DFT (LDA) predicts that rhombohedral IrCo₂NiGa₄ [No. 166] (remark: doubtful: it includes the strain energy of another functional's geometry) has a formation energy of -0.3 eV/atom.
DFT-r2SCAN predicts that In4PAsSb2 [Ama2] has a formation energy of -0.3 eV/atom.
rVV10 predicts that Cr2Ru5Rh5 [Pmmm] (remark: doubtful: it includes the strain energy of another functional's geometry) has a formation energy of 0.1 eV/atom.
DFT (LDA) predicts that cubic LiPt₂ [No. 227] has a formation energy of -0.4 eV/atom.
DFT-HSE06 predicts that cubic Mg₆MnO₈ [No. 225] (remark: doubtful: it includes the strain energy of another functional's geometry) has a formation energy of -2.7 eV/atom.
rVV10 predicts that tetragonal WSi [No. 129] has a formation energy of -0.1 eV/atom.
DFT-PBEsol gives rhombohedral Ta₅Ge₂C₃ [No. 166] a formation energy of -0.6 eV/atom.
MS2 predicts that trigonal Ga₂AlAs₂P [No. 156] (remark: doubtful: it includes the strain energy of another functional's geometry) has a formation energy of -0.4 eV/atom.